Simulation summary

- Si, Fe_Si, charge +1, spin 3/2, about Cs symmetry, nucleus: Si with 4 Si at 2.36 to 2.37 Å, 5.98 Å from the atom with the most spin, mean of 2 alike: DFT-HSE06 (remark: not fully relaxed; may be spin-contaminated; not a gapped ground state in this method; sensitive to the k-mesh; the isotropic part lacks core polarization) ²⁹Si a_iso 2.73 MHz, anisotropic HF interaction constant b for ²⁹Si (defined by A∥ = a + 2b) 0.93 MHz